Q: What does r²SCAN give for the (103) SmReCo surface (Imma)?
A: The γ_surf is 1.84 J/m2.

Q: What does GGA-PBEsol give for the (0001) Ir₂Cu₃ surface (R3̄m)?
A: The γ_surf is 1.77 J/m2.

Task: estimate the r²SCAN result for the (102) surface of YRhC (P42/mmc).
Answer: γ_surf 1.65 J/m2

Q: What does r²SCAN+rVV10 give for the (110) PdO₂ surface (Pbcn)?
A: The γ_surf is 1.52 J/m2.

Q: What does r²SCAN give for the (10-10) surface of Sr3PbO (P63/mmc)?
A: The γ_surf is 0.77 J/m2.

Task: estimate the r²SCAN result for the (111) Zr₆InSb surface (Pm3̄).
Answer: γ_surf 1.54 J/m2

Q: What does r²SCAN give for the (32̄1̄2) IrGaSi₆ surface (R3̄) (remark: may be polar)?
A: The γ_surf is 1.34 J/m2.

Task: estimate the r²SCAN result for the (111) Ac₃C₄ surface (Cmmm).
Answer: γ_surf 0.56 J/m2